[PBEsol on rescaled r2SCAN geometries] NiSi (space group Pnma, no. 62), freestanding 1.28-nm-thick (100)-oriented thin film, slab of 20 atomic planes cleaved to leave Si 0.87 Å above the underlying Ni plane on each face, conduction along [010] at 300 K (remark: not checked against measurements): ballistic electrical conductance per unit width with a rigid -0.2 eV shift of the Fermi level = 10.3 G₀/nm, ballistic electrical conductance per unit width with a rigid -0.1 eV shift of the Fermi level = 9.99 G₀/nm, ballistic electrical conductance per unit width with a rigid +0.1 eV shift of the Fermi level = 7.92 G₀/nm, ballistic electrical conductance per unit width with a rigid +0.2 eV shift of the Fermi level = 8.56 G₀/nm
[RPBE on rescaled r2SCAN geometries] Ir (space group Fm-3m, no. 225), freestanding 1.11-nm-thick (111)-oriented thin film, slab of 5 atomic layers, ordered F adlayer (7.8 atoms/nm²) on the top surface, 300 K, transport along [10-1] (remark: not checked against measurements): ballistic electrical conductance per unit transverse length = 21.0 G₀/nm, Sharvin conductance per unit area = 1.45 ×10¹⁵ S/m², per-area ballistic conductance ratio (G/A)/(G/A)_bulk = 0.728, conductivity relative to bulk at the same constant relaxation time = 0.498, ballistic conductance relative to the clean film along the same crystal direction = 0.809
[r²SCAN] RuAl (space group Pm-3m, no. 221), freestanding 0.63-nm-thick (110)-oriented thin film, 3-layer slab at 300 K, current in the [1-10] direction (remark: not checked against measurements): ballistic electrical conductance per unit transverse length = 7.01 G₀/nm, Sharvin conductance per unit area = 0.858 ×10¹⁵ S/m², per-area ballistic conductance ratio (G/A)/(G/A)_bulk = 0.631, conductivity relative to bulk at the same constant relaxation time = 0.514
[RPBE on rescaled r2SCAN geometries] IrAl (space group Pm-3m, no. 221), freestanding 1.06-nm-thick (110)-oriented thin film, slab of 5 atomic layers, ordered N adlayer (7.9 atoms/nm²) on the top surface, 300 K, transport along [001] (remark: not checked against measurements): ballistic electrical conductance per unit width with a rigid -0.2 eV shift of the Fermi level = 10.7 G₀/nm, ballistic electrical conductance per unit width with a rigid -0.1 eV shift of the Fermi level = 9.47 G₀/nm, ballistic electrical conductance per unit width with a rigid +0.1 eV shift of the Fermi level = 8.48 G₀/nm, ballistic electrical conductance per unit width with a rigid +0.2 eV shift of the Fermi level = 8.55 G₀/nm
[r²SCAN] Rh (space group Fm-3m, no. 225), freestanding 0.67-nm-thick (110)-oriented thin film, slab of 5 atomic layers, ordered Cl adlayer (9.8 atoms/nm²) on the top surface, 300 K, transport along [1-10] (remark: not checked against measurements; magnetic here, unlike the bulk, perhaps spuriously; functionals differ widely on its moments; the adsorbed atoms are so close that they probably repel and overlap): ballistic electrical conductance per unit width with a rigid -0.2 eV shift of the Fermi level = 14.7 G₀/nm, ballistic electrical conductance per unit width with a rigid -0.1 eV shift of the Fermi level = 15.2 G₀/nm, ballistic electrical conductance per unit width with a rigid +0.1 eV shift of the Fermi level = 14.3 G₀/nm, ballistic electrical conductance per unit width with a rigid +0.2 eV shift of the Fermi level = 13.4 G₀/nm
[PBEsol on rescaled r2SCAN geometries] Al3Sc (space group Pm-3m, no. 221), freestanding 1.02-nm-thick (100)-oriented thin film, 5-atomic-layer slab, Al termination on both surfaces, ordered H overlayer adsorbed on the upper one at a coverage of 6 atoms/nm², 300 K, current ∥ [011] (remark: not checked against measurements): ballistic electrical conductance per unit transverse length = 7.84 G₀/nm, Sharvin conductance per unit area = 0.596 ×10¹⁵ S/m², per-area ballistic conductance ratio (G/A)/(G/A)_bulk = 1.03, conductivity relative to bulk at the same constant relaxation time = 0.815, ballistic conductance relative to the clean film along the same crystal direction = 1.15
[RPBE on rescaled r2SCAN geometries] NiAl (space group Pm-3m, no. 221), freestanding 0.74-nm-thick (111)-oriented thin film, 9-atomic-layer slab, Al termination on both surfaces, ordered O overlayer adsorbed on the upper one at a coverage of 7.1 atoms/nm², 300 K, current ∥ [10-1] (remark: not checked against measurements): ballistic electrical conductance per unit width with a rigid -0.2 eV shift of the Fermi level = 5.68 G₀/nm, ballistic electrical conductance per unit width with a rigid -0.1 eV shift of the Fermi level = 4.71 G₀/nm, ballistic electrical conductance per unit width with a rigid +0.1 eV shift of the Fermi level = 6.83 G₀/nm, ballistic electrical conductance per unit width with a rigid +0.2 eV shift of the Fermi level = 6.04 G₀/nm
[PBEsol on rescaled r2SCAN geometries] CoSi2 (space group Fm-3m, no. 225), freestanding 1.23-nm-thick (111)-oriented thin film, 12 atomic layers, Si termination top and bottom, bulk-truncated d12(Si–Co) = 0.77 Å, ordered H adatoms (8.2 nm⁻²) on the top face only, 300 K, I ∥ [1-21] (remark: not checked against measurements): ballistic electrical conductance per unit transverse length = 11.4 G₀/nm, Sharvin conductance per unit area = 0.721 ×10¹⁵ S/m², per-area ballistic conductance ratio (G/A)/(G/A)_bulk = 0.880, conductivity relative to bulk at the same constant relaxation time = 0.674, ballistic conductance relative to the clean film along the same crystal direction = 0.843